Simulation summary

According to TPSS, cubic SrZrO3 has a formation enthalpy of -3.33 eV per atom. Experimentally, SrZrO3 (Pnma) has a formation enthalpy of -1767.3 kJ/mol (298 K). According to MACE-MPA-0 (machine-learned potential), rhombohedral ZrSi5N8 [#166] has a formation enthalpy of -0.83 eV per atom.